According to PBE0-D3(BJ)//ωB97X-D3(BJ), the gas-phase dissociative ionization e⁻ + HfCp2(NH2) → HfCp2 + NH2⁺ + 2 e⁻ (remark: not checked against measurements; a ground state's spin is unsure) has a reaction threshold energy from thermochemistry at 0 K of 15.52 eV.
According to LDA + Kubo-Greenwood on PBEsol geometries, randomly located zirconium vacancy defects (V_Zr) in Si$_{2}$Zr [Cmcm] (Zr-site fraction 35%, overall site fraction 11.8/100, no phonons, direction-averaged) (remark: not checked against measurements; many defects may have changed form on relaxing; a cell changed shape, which a film might not allow) has a ρ$_{0}$ of 155 μΩ cm and a residual electrical resistivity normalized by defect concentration of 13 μΩ cm per % of sites.
At the DFT-HSE06 level, a Si atom (bonded to 4 O at 1.58 to 1.81 Å; 3.3 Å from the defect's centre; 1.3 Å into the amorphous SiO2 from the Si/SiO2 interface at the channel's upper face) at a Si dangling bond (backed by three Si, a centre of the Pb family) (charge +1; 0.5 Å into the Si from the Si/SiO2 interface at the channel's upper face) in a stack of HfO2/SiO2 on Si(110) (remark: one small model of the interface) shows a net charge on Si from ground-state IAO population analysis of 1.77 e.
According to transition-state theory on r2SCAN+rVV10, the reaction O-H* + Ru(tmm)(CO)3 → O-Ru(CO)3(tmm·H)* (Ru(tmm)(CO)3 = tricarbonyl(trimethylenemethane)ruthenium) at a full inhibitor layer of butanethiol (bound by BuSH + OH* → C4H9S* + H2O; 2.7 per nm²), less one molecule per cell, on amorphous TiO2 with 4.1 OH per nm² (1.46 nm² cell, gas at 10 Pa) (remark: not checked against measurements; one patch of a glass that a learned potential made; the product can fall back, so it assumes a further step that takes 1 s; with estimated vibrations) has a log10(r$_{net}$ / s⁻¹) per site at 150 °C, competing reactions neglected of -6.1, a log10(r$_{net}$ / s⁻¹) per site at 250 °C, competing reactions neglected of -6.4 and a log10(r$_{net}$ / s⁻¹) per site at 350 °C, competing reactions neglected of -7.6.
According to DFT-HSE06, C on the O site (C$_{\mathrm{O}}$) in α-quartz O$_{2}$Si [P3$_{2}$21] (charge 0, spin 1, about C1 symmetry, nucleus: O with 2 Si at 1.61 to 1.62 Å, 2.78 Å from the atom with the most spin) has a local p-channel spin population (PAW-sphere projection) of 0.027 electrons.
According to harmonic transition-state theory on optB88-vdW//rev-vdW-DF2, SiIN(C(CH$_{3}$)(NCH$_{3}$))(CH$_{3}$)* → Me-amd* + SiI* on Ni-terminated δ-Ni$_{2}$Si(100) (b < a < c) (Me-amd: N,N'-dimethylacetamidinate) (remark: the same calculation in rev-vdW-DF2 missed its lab check on barriers; an adsorbate has partly split) has a log10(k$_{1}$/s⁻¹), forward step, T = 200 °C of 5.0, a log10(k$_{1}$/s⁻¹), forward step, T = 300 °C of 6.3 and a log10(k$_{1}$/s⁻¹), forward step, T = 400 °C of 7.2.
At the rev-vdW-DF2//r2SCAN+rVV10 level, the reaction Hf(NMe2)4 → Hf(NMe2)3* + NMe2* (Hf(NMe2)4 = tetrakis(dimethylamido)hafnium) at a full inhibitor layer of ethanol (bound by EtOH → C2H5O* + ½ H2; 5.4 per nm²), less one molecule per cell, on Co(0001) (clean surface) (cell footprint 1.47 nm²) (remark: not checked against measurements; the reference layer relaxed to a lower form) shows a reaction energy to the adsorbed products, relative to the separated reactants of 1.42 eV.
At the r2SCAN-D4//ωB97X-D3(BJ) level, the IF$_{5}$⁻ + F dissociation channel of electron attachment to an isolated IF$_{6}$ molecule (remark: not checked against measurements) shows a reaction threshold energy from thermochemistry at 0 K of -1.17 eV.
According to ωB97M-V/SMD//B3LYP-D4, the splitting of the Si–Cl bond in SiH$_{2}$(SiH$_{3}$)–Cl (a cluster mimicking Si after halogen-based etching) by molecular water under aqueous conditions (pure water, 3 explicit water molecules added, via the associative pathway) (remark: this method missed its lab check; rough, as its top isn't a saddle) has an activation free energy at 25 °C (largest rise from the reactants or any earlier minimum) of 23.6 kJ mol⁻¹ and a log10(k$_{Eyring}$/s⁻¹) per bond at 25 °C in pure water of 8.7.
At the DFT-r2SCAN level, O solute atom at the Σ3 (111) symmetric tilt grain boundary about [1$\bar{1}$0] in fcc Ir (1 solute atom per 0.77 nm²) (remark: this method missed its lab check) shows a segregation energy at the most stable site, relative to a substitutional site in bulk Ir (negative = favorable segregation) of -0.19 eV.
According to B2GP-PLYP-D3(BJ)//ωB97X-D3(BJ), the vapor-phase elimination of atomic Cl from TiHCl$_{3}$ to give TiHCl$_{2}$ (remark: not checked against measurements) has an energy required to break the bond at T = 0 K of 4.28 eV.
According to HSE06 on r2SCAN geometries, an O atom (bonded to 3 Ga at 1.84 to 1.92 Å) in amorphous Ga-Zn-O with Ga:Zn = 2:1 (defect-free quenched configuration #1) (remark: such values missed their lab check; a learned potential made the glass) has a C_Q (e²qQ/h) of ¹⁷O of 6.20 MHz.